Simulation summary

Q: What does HSE06 give for a sheet of MoSTe in No. 164 (layer count 2)?
A: The calculated smallest valence-to-conduction band gap at the same k-point is 1.941 eV.